Calculations on Ce-substituted Pca2₁ Hf₀.₂₅Zr₀.₇₅O₂, 6.25% of cation sites (all stresses relaxed to zero, one SQS model Zr₂₃Hf₇Ce₂O₆₄, homogeneous (not domain-wall) switching with polar and spacer layers swapped) with DFT-PBEsol (remark: not checked against measurements; another path to the same state is lower) yield a ΔE_sw (switching barrier) of 96.2 meV per formula unit.
With LAK on r²SCAN geometries, we obtain for a Zn atom (bonded to 4 O; 2.71 Å from the defect) at an O vacancy holding one H (charge +1; as H on metal; the missing O was bonded to 4 Zn; nearest metals Zn at 1.8 Å, Zn at 1.9 Å, Zn at 1.9 Å, Zn at 2.7 Å and Ga at 3.8 Å) in amorphous Ga-Zn-O with Ga:Zn = 1:5 (remark: such values missed their lab check; a learned potential made the glass) a C_Q(⁶⁷Zn) of 35.3 MHz.